1. NbW2Si6 (space group C2/m, No. 12): GGA-PBE (remark: without LO-TO splitting) highest Γ-point phonon frequency 406 cm-1
2. HfTiSi4 (space group Amm2, No. 38): PET-OMat-S (machine-learned potential) (remark: without LO-TO splitting) highest Γ-point phonon frequency 433 cm-1
3. GeCr2SiTe6 (space group R3, No. 146): MACE-MPA-0+D3(BJ) (machine-learned potential) (remark: without LO-TO splitting) highest Γ-point phonon frequency 400 cm-1
4. Cd2Zn3Se2Te3 (space group R3m): MACE-MPA-0 (machine-learned potential) (remark: without LO-TO splitting) highest Γ-point phonon frequency 210 cm-1
5. GaAl4P5 (space group I-4, No. 82): GGA-PBE (remark: without LO-TO splitting) highest Γ-point phonon frequency 428 cm-1
6. ScZnInO4 (space group R3m, No. 160): MACE-MPA-0 (machine-learned potential) (remark: without LO-TO splitting) highest Γ-point phonon frequency 561 cm-1
7. CoPtCu5 (space group Cm, No. 8): EAM (force field) (remark: without LO-TO splitting) highest Γ-point phonon frequency 271 cm-1
8. ZrMoN2 (space group P-6m2, No. 187): SevenNet-0 (machine-learned potential) (remark: without LO-TO splitting) highest Γ-point phonon frequency 482 cm-1
9. ZnSnO3 (space group C2/m, No. 12): rigid-ion Morse (force field) (remark: without LO-TO splitting) highest Γ-point phonon frequency 786 cm-1
10. ZrTiSi2 (space group P21/m): GGA-PBEsol (remark: without LO-TO splitting) highest Γ-point phonon frequency 429 cm-1
11. Sb4Se3Te3 (space group C2/m, No. 12): GGA-PBEsol (remark: without LO-TO splitting) highest Γ-point phonon frequency 186 cm-1
12. HfZr2TiN2 (space group Amm2, No. 38): PET-OMAD-S (machine-learned potential) (remark: without LO-TO splitting) highest Γ-point phonon frequency 593 cm-1
13. Ni3In2Sb2 (space group Cm, No. 8): MACE-MPA-0 (machine-learned potential) (remark: without LO-TO splitting) highest Γ-point phonon frequency 216 cm-1
14. Sn2Ge2SeTe3 (space group Cm, No. 8): GGA-PBE (remark: without LO-TO splitting) highest Γ-point phonon frequency 155 cm-1
15. MgZn4S5 (space group R3m): GGA-PBE (remark: without LO-TO splitting) highest Γ-point phonon frequency 386 cm-1
16. TiMo4 (space group Fmmm, No. 69): PET-OMAD-S (machine-learned potential) (remark: without LO-TO splitting) highest Γ-point phonon frequency 248 cm-1